Computed values

When MoCl5 adsorbed on a full inhibitor layer of trichloro(propyl)silane (bound by Si(nPr)Cl3 + H* → SiC3H7Cl2* + HCl; 2.7 per nm²), less one molecule per cell, on a-Al2O3 with a surface OH coverage of 7.2 per nm² (A = 1.11 nm² per cell) is calculated with r2SCAN+rVV10 (remark: one patch of a glass that a learned potential made; the slab has a lower form), the shortest distance from the molecule's Cl to the surface's H is 2.31 Å, the shortest distance from the molecule's Mo to the surface's O is 2.17 Å, the height of the precursor's Mo above the undisturbed layer's top heavy atom is -1.7 Å and the net Bader charge of the adsorbed molecule is -0.16 e.
We ran optB88-vdW//PBE0-D3(BJ) on the gas-phase reaction Al(CH3CH(CH2)CH3)2Cl → Al(CH3CH(CH2)CH3)2 + Cl (remark: not checked against measurements) and found that its reaction enthalpy at 298 K is 495.0 kJ/mol.
We ran rev-vdW-DF2 on the reaction Ir(acac)2* → Ir(acac)* + acac* on Si-terminated IrSi(011) (axes b < a < c) (acac: acetylacetonate) and found that its Ir-O distance in the transition state (breaking bond) is 3.24 Å, its magnitude of the transition state's imaginary frequency (rigid slab) is 31 cm-1, its net Bader charge on the adsorbate in the transition state is -2.13 e and its zero-point correction to the forward barrier is -0.01 eV.
We ran r2SCAN+rVV10 on Co_5 on Si(111) terminated with 1 ML CH3, counted as one CH3 per top Si atom (remark: this method missed its lab check; reactions weren't searched for, so a lower one may exist) and found that its energy of a form that breaks surface bonds, relative to the lowest intact form is -2.57 eV.
When surface-bound Mo(NH3)(OH) on (001)-oriented, Mo/N-terminated beta-phase Mo2N is calculated with RPBE//rev-vdW-DF2 (remark: the same calculation in rev-vdW-DF2 missed its lab check), the formation energy (against Mo(s), NH3(g), H2O(g) and H2(g)) is 0.08 eV.
We ran PBE0-D3(BJ)//ωB97X-D3(BJ) on the gas-phase ion-pair formation e⁻ + AlH(OSiMe3) → AlH⁺ + OSiMe3⁻ + e⁻ (remark: not checked against measurements) and found that its thermochemical threshold energy at 0 K is 9.64 eV.
When HfO2:Sc (6.25 cat%) in the monoclinic P21/c phase with compensating V_O on 1.56% of sites (Hf30Sc2O63 SQS supercell, one configuration, matched to the polar phase's (111) plane at -1% biaxial strain, own lowest-energy orientation) is calculated with r2SCAN+rVV10 (remark: not checked against measurements; the monoclinic phase is strongly distorted), the mean static permittivity (at fixed strain) is 21.5, the static permittivity normal to the film (at fixed strain, with its long axis at about 55° to the film's normal, its twofold axis at about 55° to the film's normal and the normal within its acute angle) is 20.4, the mean optical permittivity is 4.54, the lowest principal static permittivity (at fixed strain) is 15.1, the middle principal static permittivity (at fixed strain) is 20.6 and the highest principal static permittivity (at fixed strain) is 28.9.
We ran HSE06 on substitutional Ti on the Zr site in zirconium dioxide (ZrO2) (P42/nmc) (remark: this charge state isn't settled) and found that its distance from the Ti atom to its nearest neighbour, O (charge +2) is 1.84 Å, its displacement of the Ti atom from the lattice site (charge +2) is 0.40 Å, its distance from the Ti atom to its nearest neighbour, O (charge 0) is 1.87 Å, its displacement of the Ti atom from the lattice site (charge 0) is 0.00 Å, its distance from the Ti atom to its nearest neighbour, O (charge -1) is 2.01 Å and its displacement of the Ti atom from the lattice site (charge -1) is 0.00 Å.